First-principles data

PBEsol gives Ti randomly substituted for Al in Al2Ti [Cmmm] (6.2 per 100 lattice sites, or 9% of the Al sites) a density of 3.72 g/cm³ and a volume change from the perfect crystal with as many sites (uncertain by 0.5 points or more) of 1.2 %. r2SCAN+rVV10 gives monoclinic (P21/c) Hf0.5Zr0.5O2 with Sm on 12.5% of the cation sites and compensating vacancies on 3.12% of the O sites (stress-free, one quasi-random Hf14Zr14Sm4O62 cell) a density of 7.825 g/cm³ and an effective polar phonon frequency of 332 cm-1.